Computed values

r²SCAN run on RbMgH2F (space group P4/mmm) finished: electron effective mass in the ab plane = 0.36 m₀, conduction-band effective mass along c = 0.71 m₀
r2SCAN+U run on Tm3U2O10 (space group C2/m) finished: electron effective mass perpendicular to the ab plane = 1.4 m₀, electron effective mass along the b axis = 2.4 m₀
r2SCAN+U run on mullite-type Bi2Fe2Al2O9 finished: conduction-band effective mass along c = 34 m₀, electron effective mass along the b axis = 36 m₀, a-axis electron effective mass = 38 m₀
r2SCAN+U run on KIn2WF8 (space group C2/m) finished: effective mass m_n* for electrons 6° away from the c axis = 0.35 m₀, conduction-band effective mass 6° off the bc-plane normal = 6.9 m₀, electron effective mass along the b axis = 17 m₀
r²SCAN run on Ag2Hg2Te3O12 (space group P21/c) finished: conduction-band effective mass 8° off the bc-plane normal = 0.29 m₀, electron effective mass along the b axis = 0.38 m₀, effective mass m_n* for electrons 8° away from the c axis = 0.49 m₀
r2SCAN+U run on Hg3MoSe2F6 (space group P-1) finished: electron effective mass at 7° from the b axis = 0.52 m₀, electron effective mass perpendicular to the ab plane = 0.65 m₀, electron effective mass at 7° from the a axis = 1.0 m₀
r²SCAN run on BaHCl (space group P4/nmm) finished: electron effective mass in the ab plane = 0.48 m₀, conduction-band effective mass along c = 0.80 m₀
r²SCAN run on AcOBr (space group P4/nmm) finished: electron effective mass in the ab plane = 0.43 m₀, conduction-band effective mass along c = 0.82 m₀